DFT results

RPBE gives a neutral tin interstitial (Sn_i) in SnSi2Ge3 in #156 (24-atom supercell, elemental reference states) (remark: doubtful: it includes the strain energy of another functional's geometry) an energy of formation of 3.18 eV.